Computed values

HSE06+D3 run on HBr phase III [#36] finished: largest H–ligand distance in the first coordination shell = 1.438 Å
HSE06+D3 run on SiHF3 [Cmc21], at 3 GPa finished: largest H–ligand distance in the first coordination shell = 1.445 Å, volume change = -23.82 %
HSE06+D3 run on CH4 [C2/c], at 6 GPa finished: largest H–ligand distance in the first coordination shell = 1.083 Å, volume change = -33.92 %